Calculated properties

Within a learned potential (on structures that it relaxed and DFT didn't), Hf<sub>3</sub>Ni<sub>12</sub>Sc (Im-3m, No. 229) (ion: Ni, by: vacancy, directions: 1) is found to have a Ni vacancy migration barrier along the lowest-energy path (machine-learning potential) of 1.10 eV.